Task: estimate the HSEsol result for tetragonal YTiNb2Ge2 (space group P4mm).
Answer: density of states within about 0.2 eV of the Fermi level 0.556 states/eV per atom